Computed values

- Y3PtZn3Ge2 [No. 189]: DFT (r2SCAN) colour CIELAB (L*) 74, colour CIELAB (a*) 2, colour CIELAB (b*) 1, colour CIELAB (C*) 3
- MgIr [C2/m]: DFT (r2SCAN) colour CIELAB (L*) 79, colour CIELAB (a*) 1, colour CIELAB (b*) -5, colour CIELAB (C*) 5
- Eu2PI [R-3m]: r²SCAN+rVV10 colour CIELAB (L*) 55, colour CIELAB (a*) -1, colour CIELAB (b*) -2, colour CIELAB (C*) 2
- TaNbNi4Ir2 [No. 38]: DFT (r2SCAN) colour CIELAB (L*) 82, colour CIELAB (a*) -1, colour CIELAB (b*) 1, colour CIELAB (C*) 1
- Zr6CuGa2 [P-62m]: DFT (r2SCAN) colour CIELAB (L*) 80, colour CIELAB (a*) -2, colour CIELAB (b*) 7, colour CIELAB (C*) 7
- La3Al11 [Immm]: DFT (r2SCAN) colour CIELAB (L*) 83, colour CIELAB (a*) 1, colour CIELAB (b*) -1, colour CIELAB (C*) 1
- Ta2WGe6 [No. 21]: DFT (r2SCAN) colour CIELAB (L*) 80, colour CIELAB (a*) -1, colour CIELAB (b*) 1, colour CIELAB (C*) 2
- Ca2Pt3Si [R-3m]: DFT (r2SCAN) colour CIELAB (L*) 83, colour CIELAB (a*) 1, colour CIELAB (b*) 3, colour CIELAB (C*) 3
- CaIn3Ga [No. 12]: DFT (r2SCAN) colour CIELAB (L*) 89, colour CIELAB (a*) 1, colour CIELAB (b*) 0.00, colour CIELAB (C*) 1
- CaPd9In2 [No. 123]: DFT (r2SCAN) colour CIELAB (L*) 81, colour CIELAB (a*) 0.00, colour CIELAB (b*) -1, colour CIELAB (C*) 1
- TiPdGe [No. 62]: DFT (r2SCAN) colour CIELAB (L*) 78, colour CIELAB (a*) 0.00, colour CIELAB (b*) 2, colour CIELAB (C*) 2
- Pd2Pt8Cu [C2/m]: DFT (r2SCAN) colour CIELAB (L*) 89, colour CIELAB (a*) 0.00, colour CIELAB (b*) 3, colour CIELAB (C*) 3
- Sr2Rh2P [C2/c]: DFT (r2SCAN) colour CIELAB (L*) 77, colour CIELAB (a*) -1, colour CIELAB (b*) 9, colour CIELAB (C*) 9
- TiTa5W2 [I4/mmm]: DFT (r2SCAN) colour CIELAB (L*) 74, colour CIELAB (a*) 3, colour CIELAB (b*) -1, colour CIELAB (C*) 4
- DyPt4In [No. 216]: DFT (r2SCAN) colour CIELAB (L*) 81, colour CIELAB (a*) -6, colour CIELAB (b*) 3, colour CIELAB (C*) 7
- Ga2BiAs [No. 115]: r²SCAN+rVV10 colour CIELAB (L*) 69, colour CIELAB (a*) 0.00, colour CIELAB (b*) 0.00, colour CIELAB (C*) 0.00
- V4InC2P [No. 187]: DFT (r2SCAN) colour CIELAB (L*) 77, colour CIELAB (a*) 0.00, colour CIELAB (b*) 3, colour CIELAB (C*) 3
- MgZr2Rh2 [No. 71]: DFT (r2SCAN) colour CIELAB (L*) 74, colour CIELAB (a*) 4, colour CIELAB (b*) -1, colour CIELAB (C*) 4
- BiInS2 [P21/m]: r²SCAN+rVV10 colour CIELAB (L*) 67, colour CIELAB (a*) -1, colour CIELAB (b*) -2, colour CIELAB (C*) 2
- Nb2Mo2C3 [No. 12]: DFT (r2SCAN) colour CIELAB (L*) 80, colour CIELAB (a*) -2, colour CIELAB (b*) 4, colour CIELAB (C*) 4
- TaRu2Zn [No. 123]: DFT (r2SCAN) colour CIELAB (L*) 78, colour CIELAB (a*) -2, colour CIELAB (b*) -6, colour CIELAB (C*) 7
- Y6MgAg5 [No. 71]: DFT (r2SCAN) colour CIELAB (L*) 73, colour CIELAB (a*) 2, colour CIELAB (b*) 8, colour CIELAB (C*) 8
- Mg2Pt3In [No. 65]: DFT (r2SCAN) colour CIELAB (L*) 78, colour CIELAB (a*) 4, colour CIELAB (b*) 0.00, colour CIELAB (C*) 4
- W2FePt [No. 123]: DFT (r2SCAN) colour CIELAB (L*) 82, colour CIELAB (a*) 3, colour CIELAB (b*) 0.00, colour CIELAB (C*) 3